Simulation summary

[r2SCAN molecular dynamics] a-InGaZnO4 with each replaced O exchanged for 2 Cl, 0.9 per nm², starting from the bare surface, recoil ejection of ZnCl from the surface, kick along the outward normal to the group ZnCl as a whole with ligands that it shared with its neighbours, which has 2 Zn-O, 1 Zn-Cl and 1 Cl-Zn bonds to the surface and whose Zn lies 1.37 Å below the highest atom, 1.16 nm² cell at 0 K, one trajectory after a recoil of 12.04 eV (remark: a learned potential made the glass): restoring force on the ZnCl group at t = 92.63 fs = 2.33 eV/Å, restoring force on the ZnCl group at t = 113.88 fs = 1.93 eV/Å, restoring force on the ZnCl group at t = 138.23 fs = 1.06 eV/Å, restoring force on the ZnCl group at t = 167.68 fs = 0.25 eV/Å